RPBE//rev-vdW-DF2 predicts that the reaction SiHI3* → SiHI2* + I* on Si-terminated Mo3Si(110) (remark: not checked against measurements) has an energy of reaction with all species adsorbed separately of -0.58 eV. r²SCAN+rVV10//rev-vdW-DF2 gives the reaction Ni(CH2CHCH2)(Cp)* + H* → Ni(Cp)* + CH3CHCH2* on Si-terminated NiSi2(111) (remark: this method puts whole depositions too far uphill) an energy of reaction with all species adsorbed separately of -1.35 eV. optB88-vdW//r²SCAN+rVV10 predicts that the reaction aniline → NHPh* + H* (by N-H scission) on amorphous MoO3 with 4.1 OH per nm² (a model of molybdenum's native oxide) (1.46 nm² cell) (remark: not checked against measurements; one patch of a glass that a learned potential made) has a reaction energy to the adsorbed products, relative to the separated reactants of -0.59 eV. optB88-vdW//r²SCAN+rVV10 predicts that the reaction [C7H18NO2Si]* + Ru(tmm)(CO)3 → [C7H18NO2Si]Ru(tmm)(CO)2* + CO (Ru(tmm)(CO)3 = tricarbonyl(trimethylenemethane)ruthenium) at a full inhibitor layer of (3-aminopropyl)triethoxysilane (bound by APTES + H* → SiC7H18NO2* + C2H6O; 1.4 per nm²), less one molecule per cell, on amorphous SiO₂ with 4.1×10¹⁴ OH/cm² (in-plane cell area 1.45 nm²) (remark: not checked against measurements; one patch of a glass that a learned potential made; the slab has a lower form) has a reaction energy to the adsorbed products, relative to the separated reactants of 0.20 eV and an E(separated products) − E(separated reactants) of 0.52 eV. optB88-vdW//rev-vdW-DF2 gives the reaction CCHCHCHO* + O* → CCHCHCO* + OH* on Ru(10-11) (remark: not checked against measurements) an energy of reaction with all species adsorbed separately of 0.20 eV. optB88-vdW//rev-vdW-DF2 gives the reaction Ti(NH3)I4* → Ti(NH2)(HI)I3* on N/Ti-terminated TiN(100) (remark: this method puts whole depositions too far uphill; a pose with a barely broken bond is lower) an energy of reaction with all species adsorbed separately of 2.18 eV. r²SCAN+rVV10 gives the etch step F(g) → F (on the site's own Si), with none of the surface's bonds parted (the first reaction of F• near the Si-Si back bond of (*Si)3SiF) on Si(111), with one F on each top Si atom (1.15 nm² cell) (remark: not checked against measurements; its electronic state is in doubt) a reaction energy with the separated reactants as the zero of energy of -3.56 eV. rev-vdW-DF2//r²SCAN+rVV10 gives the etch step *WOCl3 + *Cl → WOCl4(g) (the W is an adatom, and takes Cl from the terrace) on W(110) + 5.3 Cl nm⁻² (terrace) (1.13 nm² slab cell) (remark: not checked against measurements) a ΔE_rxn including desorption of the products of 4.78 eV, a surface reaction energy before product desorption of 0.64 eV and an energy of the desorbed gaseous product relative to its adsorbed state of 4.14 eV. rev-vdW-DF2 predicts that the reaction step from MoCl₅* and BH₂* to MoCl₄* and BH₂Cl* on the Mo(110) facet (remark: this method puts whole depositions too far uphill) has an energy of reaction with all species adsorbed separately of -0.43 eV. optB88-vdW//rev-vdW-DF2 gives the reaction CH3CH2CH2CH3* → CH3CH2CH2CH2* + H* on Al/Ir-terminated IrAl(110) (remark: not checked against measurements) an energy of reaction with all species adsorbed separately of -0.01 eV. rev-vdW-DF2 predicts that AlHF* → AlH* + F* on the Al-terminated Al₃Ta(110) surface (remark: this method puts whole depositions too far uphill) has an energy of reaction with all species adsorbed separately of 0.61 eV. ωB97M-V//r²SCAN+rVV10 gives the reaction [C2H6N]* + HfCl4 → Cl* + [C2H6N]HfCl3* at a full inhibitor layer of (dimethylamino)trimethylsilane (bound by SiMe3(NMe2) → SiC3H9* + C2H6N*; 0.8 per nm²) on pristine amorphous HfO₂ (in-plane cell area 1.19 nm²) (remark: not checked against measurements; one patch of a glass that a learned potential made; other bonds change too) an E(separated products) − E(separated reactants) of -0.29 eV.